Simulation summary

Q: What does r²SCAN+rVV10 give for the reaction O-H* + AlMe3 → O-AlMe2* + CH4 (AlMe3 = trimethylaluminium) on amorphous Al2O3 surface bearing 7.2 OH groups per nm² (1.11 nm² of surface per supercell) (remark: this method missed its lab check on barriers; a lower path may exist; one patch of a glass that a learned potential made; the slab has a lower form)?
A: The TS energy relative to separated reactants is -1.53 eV.

Task: estimate the DD-PBE0 on HSE06 geometries result for the point defect N_O in hafnon (HfSiO4) (charge +3, spin 1, about C1 symmetry, nucleus: N with 1 O at 1.29 Å and 2 Hf at 2.52 to 2.89 Å, part of the defect and with the most spin) (remark: this charge is never the stable one; a lower, rearranged state exists).
Answer: a_iso(¹⁴N) 31.0 MHz, b(¹⁴N) in A∥ = a + 2b -22.0 MHz, e²Qq/h (¹⁴N) 2.42 MHz and net unpaired spin inside the atomic Voronoi polyhedron 1.510 electrons

Q: What does r²SCAN+rVV10 give for wurtzite Al0.75Sc0.25N alloyed with Ga at 8.33% of the cation sites ((0001) thin film under +3% biaxial strain, one quasirandom Al32Sc12Ga4N48 supercell) (remark: this method missed its lab check)?
A: The ion-clamped dielectric constant perpendicular to c is 4.96 and the ε_∞,∥ is 5.20.

Q: What does rev-vdW-DF2 give for substitutional Au on the Mo site in freestanding 2H-MoS2 monolayer (remark: such values missed their lab check)?
A: The (+/2+) thermodynamic transition level above the valence band edge is -0.53 eV, the (+/2+) thermodynamic transition level below the conduction band edge is 2.25 eV, the CTL (+2/+1) w.r.t. vacuum is -6.69 eV, the (0/+) thermodynamic transition level above the valence band edge is 0.29 eV, the (0/+) thermodynamic transition level below the conduction band edge is 1.44 eV and the CTL (+1/0) w.r.t. vacuum is -5.87 eV.